Computed values

substitutional Mg on the Si site at the Si-terminated CoSi2(111)/N-terminated WC-type TaN(0001) coincidence interface (A = 0.86 nm² per solute, coincidence lattice of 7:12 surface meshes, azimuthal rotation 10.9°, TaN strained by -2.2% and -2.2%) was studied in r2SCAN meta-GGA (remark: not checked against measurements; an idealized interface, with no sites tried inside the TaN; a lower structure may exist; the clean interface may be only metastable; the conductor would break within itself first; the fracture surfaces are metastable), where its E_seg,FS (substitutional site in bulk CoSi2, solute on the CoSi2 fracture surface, negative if favourable) equals -1.01 eV.